Simulation summary

With r²SCAN+rVV10, we obtain for Sr₆Sb₂AsSe (No. 14) a magnetic polarization J of 0.031 T and a spin polarization at E_F of 95 %.